## hexagonal BaGe4Rh6 (P-6m2, No. 187)
r2SCAN results
modulus of rigidity (G): 74.4 GPa
E-modulus: 195 GPa
Poisson coefficient: 0.31
theoretical density: 9.79 g/cm³
bulk modulus B: 169 GPa
universal elastic anisotropy index: 0.13

## tetragonal BiInNSr2 (P4/mmm, No. 123)
r2SCAN+rVV10 results
modulus of rigidity (G): 37.6 GPa
E-modulus: 91.5 GPa
Poisson coefficient: 0.22
theoretical density: 6.59 g/cm³
bulk modulus B: 53.2 GPa
universal elastic anisotropy index: 0.09

## KEuGeS4 (P21)
r2SCAN+rVV10 results
modulus of rigidity (G): 13.2 GPa
E-modulus: 33.6 GPa
Poisson coefficient: 0.27
theoretical density: 3.64 g/cm³
bulk modulus B: 23.5 GPa
universal elastic anisotropy index: 0.74
experiment: KEuGeS4 (monoclinic): density = 3.671 g/cm³ (single crystal, 167 K, X-ray density)

## monoclinic Ga3GePd2Sc2 (Cm, No. 8)
r2SCAN results
modulus of rigidity (G): 60.0 GPa
E-modulus: 154 GPa
Poisson coefficient: 0.29
theoretical density: 7.24 g/cm³
bulk modulus B: 120 GPa
universal elastic anisotropy index: 0.43

## orthorhombic BaPb (Cmcm, No. 63)
r2SCAN results
modulus of rigidity (G): 15.5 GPa
E-modulus: 39.0 GPa
Poisson coefficient: 0.26
theoretical density: 6.85 g/cm³
bulk modulus B: 27.0 GPa
universal elastic anisotropy index: 0.78

## monoclinic Bi2Ca4O (P21/m, No. 11)
r2SCAN+rVV10 results
modulus of rigidity (G): 21.1 GPa
E-modulus: 52.3 GPa
Poisson coefficient: 0.24
theoretical density: 4.92 g/cm³
bulk modulus B: 31.6 GPa
universal elastic anisotropy index: 1.2

## rhombohedral AlAs2In (R3m, No. 160)
r2SCAN+rVV10 results
modulus of rigidity (G): 35.3 GPa
E-modulus: 90.3 GPa
Poisson coefficient: 0.28
theoretical density: 4.79 g/cm³
bulk modulus B: 67.8 GPa
universal elastic anisotropy index: 0.58

## trigonal CuNiSb2 (P-3m1, No. 164)
r2SCAN results
modulus of rigidity (G): 43.1 GPa
E-modulus: 113 GPa
Poisson coefficient: 0.31
theoretical density: 8.31 g/cm³
bulk modulus B: 102 GPa
universal elastic anisotropy index: 0.11